Calculated properties

aqueous protolysis reaction [Bi(C₆H₅N₃)(H₂O)₇]³⁺ ⇄ [Bi(C₆H₅N₃)(OH)(H₂O)₆]²⁺ + H⁺, ligand, in any protonation state: benzotriazole
functional: PBE0-D3(BJ)/SMD//B3LYP-D4 with 12 explicit outer waters
remark: the same calculation in ωB97M-V/SMD missed its lab check; the method's mean absolute error on like measurements is 2.2 log units
ionisation constant pKa at 25 °C: 0.0

formation of [Au(C₃H₂O₄)(OH)]²⁻(aq) and H⁺(aq) from [Au(C₃H₃O₄)(OH)]⁻(aq), ligand, in any protonation state: malonate
functional: ωB97M-V/SMD//B3LYP-D4 with no outer waters and a literature proton hydration energy
remark: this method missed its lab check; the method's mean absolute error on like measurements is 4.1 log units
ionisation constant pKa at 25 °C: 7.8
ΔrG° at 25 °C: 44.4 kJ mol⁻¹

the aqueous equilibrium [Ag(C2HO4)(H2O)2] ⇌ [Ag(C2O4)(H2O)2]⁻ + H⁺, ligand, in any protonation state: oxalate
functional: r²SCAN-D4/SMD//B3LYP-D4 with no outer waters and a literature proton hydration energy
remark: the same calculation in ωB97M-V/SMD missed its lab check; the method's mean absolute error on like measurements is 4.0 log units
ionisation constant pKa at 25 °C: 4.8

reaction [Mg(H₃SiO₄)(H₂O)₅]⁺(aq) ⇌ [Mg(H₃SiO₄)(OH)(H₂O)₄](aq) + H⁺(aq), ligand, in any protonation state: silicate
functional: PBE0-D3(BJ)/SMD//B3LYP-D4 with 12 explicit outer waters
remark: the same calculation in ωB97M-V/SMD missed its lab check; the method's mean absolute error on like measurements is 2.2 log units
ionisation constant pKa at 25 °C: 8.2

the aqueous equilibrium [Y(C5H7O2)(H2O)6]²⁺ ⇌ [Y(C5H7O2)(OH)(H2O)5]⁺ + H⁺, ligand, in any protonation state: acetylacetonate
functional: r²SCAN-D4/SMD//B3LYP-D4 with no outer waters and a literature proton hydration energy
remark: the same calculation in ωB97M-V/SMD missed its lab check; the method's mean absolute error on like measurements is 4.0 log units
ionisation constant pKa at 25 °C: 9.8

loss of H⁺ from [Pt(C₂H₃N₃)(H₂O)₃]²⁺ to form [Pt(C₂H₃N₃)(OH)(H₂O)₂]⁺ in aqueous solution, ligand, in any protonation state: 1,2,4-triazole
functional: ωB97M-V/SMD//B3LYP-D4 with no outer waters and a literature proton hydration energy
remark: this method missed its lab check; the method's mean absolute error on like measurements is 4.1 log units
ionisation constant pKa at 25 °C: -2.0
ΔrG° at 25 °C: -11.6 kJ mol⁻¹

the aqueous equilibrium [Sn(C2H8NO)(OH)(H2O)3]²⁺ ⇌ [Sn(C2H7NO)(OH)(H2O)]⁺ + 2 H2O + H⁺, ligand, in any protonation state: ethanolamine
functional: LC-ωPBE-D3(BJ)/SMD//B3LYP-D4 with no outer waters and a literature proton hydration energy
remark: the same calculation in ωB97M-V/SMD missed its lab check; the method's mean absolute error on like measurements is 4.1 log units
ionisation constant pKa at 25 °C: -0.5

the aqueous equilibrium [Ca(C4H5O6)(H2O)7]⁺ ⇌ [Ca(C4H4O6)(H2O)5] + 2 H2O + H⁺, ligand, in any protonation state: L-tartrate
functional: ωB97M-V/C-PCM//B3LYP-D4 with no outer waters and a literature proton hydration energy
remark: the same calculation in ωB97M-V/SMD missed its lab check
ionisation constant pKa at 25 °C: 0.2

loss of H⁺ from [Co(C₂H₄NO₂)(H₂O)₄]²⁺ to form [Co(C₂H₄NO₂)(OH)(H₂O)₃]⁺ in aqueous solution, ligand, in any protonation state: glycinate
functional: ωB97M-V/SMD//B3LYP-D4 with 12 explicit outer waters plus a DLPNO-CCSD(T) correction found without them
remark: the same calculation in ωB97M-V/SMD missed its lab check; the method's mean absolute error on like measurements is 1.9 log units; a large T1 diagnostic
ionisation constant pKa at 25 °C: 7.4

reaction [Ru(CH₂N₅)(H₂O)₅]⁺(aq) ⇌ [Ru(CH₂N₅)(OH)(H₂O)₄](aq) + H⁺(aq), ligand, in any protonation state: 5-aminotetrazolate
functional: ωB97M-V/C-PCM//B3LYP-D4 with no outer waters and a literature proton hydration energy
remark: the same calculation in ωB97M-V/SMD missed its lab check
ionisation constant pKa at 25 °C: 10.3

solution-phase equilibrium [La(C₆H₅O₂)(H₂O)₇]²⁺ ⇌ [La(C₆H₄O₂)(H₂O)₆]⁺ + H⁺ + H₂O (solvent: water), ligand, in any protonation state: catecholate
functional: PBE0-D3(BJ)/SMD//B3LYP-D4 with 12 explicit outer waters
remark: the same calculation in ωB97M-V/SMD missed its lab check; the method's mean absolute error on like measurements is 2.2 log units
ionisation constant pKa at 25 °C: 2.3

the aqueous equilibrium [Ge(C2H3O2)(C2H4O2)(OH)3] ⇌ [Ge(C2H3O2)2(OH)3]⁻ + H⁺, ligand, in any protonation state: acetate
functional: PBE0-D3(BJ)/SMD//B3LYP-D4 with 12 explicit outer waters
remark: the same calculation in ωB97M-V/SMD missed its lab check; the method's mean absolute error on like measurements is 2.2 log units
ionisation constant pKa at 25 °C: 0.5

the aqueous equilibrium [Rh(NH3)(H2O)5]³⁺ ⇌ [Rh(NH3)(OH)(H2O)4]²⁺ + H⁺
functional: ωB97M-V/SMD//B3LYP-D4 with 12 explicit outer waters plus a DLPNO-CCSD(T) correction found without them
remark: the same calculation in ωB97M-V/SMD missed its lab check; the method's mean absolute error on like measurements is 1.9 log units
ionisation constant pKa at 25 °C: -0.7

dissociation equilibrium [Hg(C₆H₅N₃)(H₂O)₅]²⁺ ⇄ H⁺ + [Hg(C₆H₅N₃)(OH)(H₂O)₂]⁺ + 2 H₂O in aqueous medium, ligand, in any protonation state: benzotriazole
functional: r²SCAN-D4/SMD//B3LYP-D4 with no outer waters and a literature proton hydration energy
remark: the same calculation in ωB97M-V/SMD missed its lab check; the method's mean absolute error on like measurements is 4.0 log units
ionisation constant pKa at 25 °C: -3.5